First-principles data

According to r2SCAN+D3(BJ), an I(Te) center (site 2 of 3) in monoclinic ordered Hf₀.₅Zr₀.₅Se₀.₅Te₁.₅ (Cm, no. 8) (1 in 18) has a cell parameter a of 15.01 Å, a b of 3.931 Å, a lattice parameter c of 6.790 Å, an average bond length at the dopant site (3 nearest neighbors) of 3.011 Å and a per-atom volume change ΔV/V0 of 0.297 %.
According to DFT (PBEsol), the (10-10) surface of Hf6GeAs2 (P-62m) (18.7 Å film) has a density of electronic states g(E) within roughly 0.2 eV on either side of the Fermi level of 0.612 states/eV per atom.
According to r2SCAN+D3(BJ), orthorhombic ordered In₀.₇₅Ga₀.₂₅Se₀.₇₅S₀.₂₅ (Pmc2₁, no. 26) has a volume of 27.6 A^3/atom.
According to AM05, orthorhombic WRhO₅ (Pmma, no. 51) has a density of electronic states g(E) within roughly 0.4 eV on either side of the Fermi level of 0.354 states/eV per atom, a spin polarisation of the electronic states near the Fermi level of 7.11 % and a largest single-site spin moment (m_max) of 0.148 μB.
According to hybrid DFT (HSE06), cubic W₃Nb (110) (Fm3̄m, no. 225) (4.5 Å film) has a calculated energy gap of 0.00 eV.
According to DFT (r2SCAN), a Zn(Al) center (5-fold site) in orthorhombic ordered LaPd₂In₀.₅Al₁.₅ (C222, no. 21) (1 in 9) has a density of electronic states g(E) within roughly 0.4 eV on either side of the Fermi level of 0.605 states/eV per atom.
According to DFT (LDA), the (11-20) surface of Zr2Ni4ZnAl (P-3m1) (10.1 Å film) (remark: doubtful: it includes the strain energy of another functional's geometry) has a surface energy per unit area of 2.26 J/m2.
At the DFT (r2SCAN) level, orthorhombic CrRuP₂ (010) (Pmc2₁, no. 26) (12.2 Å film) shows a density of electronic states g(E) within roughly 0.2 eV on either side of the Fermi level of 0.894 states/eV per atom.